DFT results

Formula & Symmetry & System & Method & Remark & Nuclear quadrupole coupling constant C_Q of ⁴⁷Ti [MHz] \\
\hline
monoclinic ZrO2 & #14 & Ti(Zr)-V(O) complex, charge -1, spin 1/2, on the O site with 3 Zr at a mean 2.09 Å, about C1 symmetry, nucleus: Ti with 6 O at 2.04 to 2.40 Å, part of the defect and with the most spin & PBEsol on HSE06 geometries & not checked against measurements & -23.0 \\
tetragonal SrTiO3 & #140 & Pd(Ti) center, charge -1, spin 1/2, about C1 symmetry, nucleus: Ti with 6 O at 1.80 to 2.06 Å, 3.91 Å from the atom with the most spin & DD-PBE0 on HSE06 geometries & not checked against measurements; some of the distortion may be the host's own & -26.2 \\
zircon-type HfSiO4 & - & P(Si)-Ti(Hf) complex, charge -1, spin 1, about Cs symmetry, nucleus: Ti with 7 O at 2.13 to 2.46 Å, part of the defect and with the most spin & PBEsol on HSE06 geometries & not checked against measurements; the sign means little, as η is near 1 & -52.7 \\
GaAs & - & Ti(Ga) center, charge -1, spin 1, about Td symmetry, nucleus: Ti with 4 As at 2.54 Å, part of the defect and with the most spin & DD-PBE0 on HSE06 geometries & not checked against measurements & 0.00 \\